Calculated properties

Cl on O's site in amorphous InGaZnO4 (cooled at 270 K/ps), at an O site originally bonded to Ga at 1.84 Å, Zn at 2.05 Å, In at 2.14 Å, Zn at 2.18 Å
functional: r2SCAN meta-GGA
remark: a learned potential made the glass; not checked against measurements; one site in one model; includes a lasting rearrangement of the glass
reaction energy for filling the oxygen vacancy with ½Cl<sub>2</sub> (charge state 0 → +1, Fermi level at the CBM, negative if favorable): -2.34 eV
reaction energy for filling the oxygen vacancy with ½Cl<sub>2</sub> (charge state +2 → +1, Fermi level at the CBM, negative if favorable): -3.07 eV